Computed values

crystal, symmetry, functional, single-crystal elastic constant C44 [GPa], VRH Poisson's ratio, longitudinal wave speed cL in a polycrystal [km/s], polycrystalline transverse sound velocity [km/s], Debye temperature derived from elastic moduli [K]
F6 Ge1 Li2, R3, PET-MAD-S 1.6 (machine-learned potential), 19.63, 0.236, 4.666, 2.741, 411.6